First-principles data

Calculations on TbPtSi (Pnma) with r²SCAN yield a principal EFG component Vzz at the Pt site of 15.6 ×10²¹ V/m² and an asymmetry parameter of the electric field gradient at Pt of 0.35. Calculations on Y3Mg3Pd2Pt (P-62m) with r²SCAN yield a principal EFG component Vzz at the Pt site of 8.81 ×10²¹ V/m² and an asymmetry parameter of the electric field gradient at Pt of 0.00. With r²SCAN, we obtain for zinc hydroxide (Zn(OH)₂) (P2₁2₁2₁, No. 19) a Zn RMS displacement per axis at 0 K of 0.048 Å, an O RMS displacement per axis at 0 K of 0.064 Å and a H RMS displacement per axis at 0 K of 0.126 Å. With r²SCAN+rVV10 with HSE06 band edges, we obtain for the Si_V defect in shcherbinaite (vanadium pentoxide) a (2+/1+) level relative to the valence band maximum of 1.23 eV and a (2+/1+) level's depth below the conduction band minimum of 2.03 eV. Calculations on IrNiFeTi (Pmmm, No. 47) with r²SCAN + SOC yield a magnetocrystalline anisotropy energy per unit volume of 0.30 MJ/m³ and an E_MAE of 0.098 meV per magnetic atom. Calculations on Ag₂IrLa₄ (C2/m, No. 12) with r²SCAN yield an energy above the convex hull of 53 meV per atom, an E_coh of 4.48 eV per atom, a density of states at the Fermi level of 0.88 per eV per atom, a bare electronic specific heat coefficient γ of 14.42 mJ/(mol K²), a ρ_calc of 7.33 g/cm^3 and a SOC-corrected formation energy of -0.391 eV per atom. Calculations on AuCuTi₂ (P4mm, No. 99) with r²SCAN yield an Au quadrupolar coupling magnitude of 226 MHz and a highest nuclear quadrupole resonance frequency of gold of 113 MHz. With r²SCAN, we obtain for In₃Pd₄Ti₂ (C2/m, No. 12) an energy above the convex hull of 84 meV per atom, an E_coh of 4.16 eV per atom, a density of states at the Fermi level of 0.63 per eV per atom, a bare electronic specific heat coefficient γ of 13.32 mJ/(mol K²) and a ρ_calc of 9.25 g/cm^3.